DFT results

Compound; Symmetry; Case; Functional; Result; observed
NaBa2OsO6; Fm-3m; -; HSE06; theoretical minimum vertical gap between the valence and conduction bands 1.18 eV; -
LiPd2Cu; Fm-3m; -; r2SCAN; formation energy -0.28 eV per atom; -
FeTiO3; P-1; element: Fe; r2SCAN+U+V (U and V by linear response); r2SCAN+U+V max. site moment 3.46 Bohr magnetons; -
CrVN2; P-6m2; -; PBE; "ρ 6.53 g/cm^3; energy above the convex hull of competing phases 27 meV per atom; cohesion energy 5.83 eV per atom; electronic density of states at the Fermi level N(E_F) 0.65 per eV per atom"; -
BaP2; C2/c; -; r2SCAN+rVV10; mean atomic volume 27.8 Å^3/atom; -
RbYb2Br5; I4/mcm; -; HSE06; theoretical VBM–CBM gap 3.45 eV; -
As8P8Te4; P-1; -; r2SCAN; net spin moment 0.00 μ_B/atom; -
CaTmNiGe3; Cmmm; pair: Ca Tm; PET-OMat, in a cluster expansion on structures that the potential relaxed and DFT didn't; cluster-expansion ordering energy based on a machine-learned interatomic potential 3 meV per atom; -
Rb2AlS2I; Cccm; -; HSEsol; formation energy -1.47 eV per atom; -
RbGaH2; Pnma; -; PBE; "ρ 3.16 g/cm^3; energy above the convex hull of competing phases -34 meV per atom; cohesion energy 2.20 eV per atom"; -
AgCaF4; I4/mcm; -; r2SCAN; theoretical VBM–CBM gap 1.41 eV; -
RbBaFe4As4; P4/mmm; -; r2SCAN; formation energy -0.51 eV per atom; -
BaYMn2O5; P4/nmm; -; r2SCAN+U; formation energy -2.84 eV per atom; -
Ce2Co3Ge5; Ibam; -; r2SCAN; formation energy -0.54 eV per atom; -
Ca2SnBr6; P-3m1; -; HSE06; theoretical minimum vertical gap between the valence and conduction bands 3.26 eV; -
Y3Mn2As2F7; Imm2; -; r2SCAN+U; net spin moment 0.00 μ_B/atom; -
LiMn(CO3)2; P2/c; element: Li; r2SCAN+U; energy above hull after full Li removal 155 meV per atom; -
LiAg2I3; Cmme; -; r2SCAN+rVV10; "elastic shear modulus 6 GPa; tensile modulus 15 GPa"; -
PdP2; C2/c; -; r2SCAN; "ρ 5.52 g/cm^3; energy above the convex hull of competing phases -166 meV per atom; cohesion energy 4.12 eV per atom"; density = 5.631 g/cm³ (NiP2 type, calculated from the unit cell)
TiFeRuAl; P4/nmm; -; r2SCAN; formation energy -0.55 eV per atom; -
Tl2Cu2SnS4; Ibam; gap: HSE06, wavelength: 589, thickness: 500; an independent-particle absorption spectrum (r2SCAN, shifted to HSE06's gap); "theoretical blueshift of the optical absorption onset from the electronic band gap 0.68 eV; polarization-dependent absorption edge shift 0.12 eV; absorption coefficient at 589 nm 10.12 per μm; maximum theoretical power conversion efficiency (PCE) of a solar absorber layer 500 nm thick 14.5 %; refractive index at a wavelength of 589 nm 3.56; birefringence at 589 nm 0.311"; -
NpSbTe; P4/nmm; -; r2SCAN+rVV10; ρ 9.32 g/cm^3; -
K2Sr(O2)2; Ibam; -; r2SCAN, of the electrons alone; "refractive index (RI) 1.622; optical birefringence 0.027"; -
Ba3Y2Cu2PtO10; C2/m; -; r2SCAN; "maximum local magnetic moment 0.62 Bohr magnetons; magnetisation μ_0M 0.00 T; E(lowest non-FM order) − E(FM) -4 meV per magnetic atom"; -